| Compound | Symmetry | System | Method | Remark | Algebraically smallest eigenvalue of Pij, the elastic dipole tensor, in the +2 charge state with EF at the valence-band edge (positive if the crystal expands) [eV] | Elastic dipole tensor, middle principal component, q = +2, EF at VBM, positive if the defect expands the lattice [eV] | Largest principal value of the elastic dipole tensor in charge state +2 with the Fermi level at the VBM (positive for lattice expansion) [eV] |
|---|---|---|---|---|---|---|---|
| monoclinic HfO2 | P21/c | F on O's site next to F on O's site, in its lowest form at each charge | HSE06 | the pair may not be bound; not checked against measurements | -2.9 | 4.8 | 5.2 |